First-principles data

[r2SCAN] AlN (P42/mnm), at 300 K: frequency below which heat is carried (50%) = 161 cm-1, frequency below which heat is carried (90%) = 352 cm-1
[r2SCAN] HgF2 (Fm-3m): strongest infrared line = 192 cm-1, strongest infrared line's intensity = 675 km/mol, total infrared intensity = 675 km/mol, highest polar longitudinal frequency = 339 cm-1